Simulation summary

B-ditantalum pentoxide, Pd dopant on a Ta site (Pd_Ta) by HSE06 (remark: less sure for a partly filled d or f shell; an unsure finite-size correction; a charge may not be stable; the host's gap is unsure) → transition level ε(−4/−5) measured from the VBM 4.41 eV, transition level ε(−4/−5) measured down from the CBM 0.34 eV
1T-hafnium(IV) sulfide [P-3m1, no. 164], Ru interstitial (Ru_i) by G0W0@r2SCAN + r2SCAN+rVV10 relaxation energies (remark: a lower state may be missing; less sure for a partly filled d or f shell; a charge may not be stable; a doubtful quasiparticle; not converged with the cell's size; not checked against measurements) → transition level ε(−1/−2) measured from the VBM 2.00 eV
macedonite (lead(II) titanate), Pd dopant on a Ti site (Pd_Ti) by DD-RSH-CAM (remark: less sure for a partly filled d or f shell) → transition level ε(0/−1) measured from the VBM 0.89 eV, transition level ε(0/−1) measured down from the CBM 2.97 eV, transition level ε(−1/−2) measured from the VBM 1.23 eV, transition level ε(−1/−2) measured down from the CBM 2.63 eV, transition level ε(−2/−3) measured from the VBM 2.12 eV, transition level ε(−2/−3) measured down from the CBM 1.74 eV
rhombohedral lanthanum aluminium oxide, Ca dopant on a La site complexed with the H interstitial (Ca_La–H_i), most stable geometry for each charge state by HSEsol (remark: not checked against measurements) → transition level ε(+1/0) measured from the VBM 0.13 eV